Compound, System, Theory, Remark, Isotropic component of the phosphorus-31 hyperfine tensor [MHz], ³¹P anisotropic hyperfine coupling constant b (A∥ = a + 2b) [MHz]
ZB indium phosphide, "Se_{P}-V_{P} associate, charge +1, spin 1/2, about C1 symmetry, nucleus: P with 4 In at 2.55 to 2.56 Å, 2.55 Å from the atom with the most spin", HSE, this charge is never the stable one; the isotropic part lacks core polarization, 129, 21.9